* rhombohedral ordered Cd0.5Hg0.5S0.5Se0.5 (R3m), -0.5% uniaxial strain along [0001]: Stillinger-Weber (force field) total energy per atom referenced to zero strain 0.173 meV atom⁻¹, uniaxial stress σ (positive in tension) -0.455 GPa
* cubic ordered GaAs0.25Sb0.75 (P-43m): PBEsol compression modulus 55 GPa
* orthorhombic ordered Ba0.5Sr0.5TiO3 (Amm2), +2.4% biaxial strain in the (001) plane: rigid-ion Morse (force field) (remark: doubtful) total energy per atom referenced to zero strain 14.80 meV atom⁻¹, mean in-plane normal stress in the tension-positive convention 7.640 GPa
* hexagonal ordered W0.5Mo0.5N (P-6m2): PET-OMAD-S (machine-learned potential) mean atomic volume 9.9 A^3/atom